Computed values

DD-PBE0 on HSE06 geometries run on diamond cubic silicon [Fd-3m, cubic], defect pair of substitutional As and substitutional Zn, charge +1, spin 1, about C3v symmetry, nucleus: Si with 4 Si at 2.35 to 2.37 Å, 3.86 Å from the atom with the most spin, mean of 6 alike (remark: the ground state is unsure; probably depends on the cell's size) finished: Voronoi atomic spin population ρ = 0.035 electrons